First-principles data

1. m-ZrO2, point defect Pt(Zr), q = +1, S = 1/2, approximately C1 symmetry: hybrid DFT (HSE06) net spin on all the O atoms 0.74 electrons, net spin on all the Pt atoms 0.27 electrons, net spin on all the Zr atoms -0.01 electrons